{"formula": "tungsten rhenium oxide WReO6", "sg": "P4/mmm", "case": "+1.5% biaxial strain in the (001) plane, other dimensions held", "xc": "SevenNet-0 (machine-learned potential)", "strain energy [meV per atom]": 12.29, "mean in-plane stress σ∥ (positive = tensile) [GPa]": 9.065}
{"formula": "lithium iron cobalt phosphide Li2FeCoP2", "sg": "P-4m2", "case": "-0.5% biaxial strain in the (001) plane", "xc": "PBE", "strain energy [meV per atom]": 0.565, "mean in-plane stress σ∥ (positive = tensile) [GPa]": -1.214}